| compound | symmetry | functional | result |
|---|---|---|---|
| orthorhombic Mo3Rh4Ir | Cmm2, #35 | DFT (PBEsol) | mean atomic volume 14 Å³ per atom |
| L12 Pt3Sn | - | DFT (LDA) | R(589 nm) 62.85 %; refractive index at a wavelength of 589 nm 4.975; imaginary part of the refractive index at 589 nm 4.227; refractive index at a wavelength of 193 nm 1.980; imaginary part of the refractive index at 193 nm 2.164 |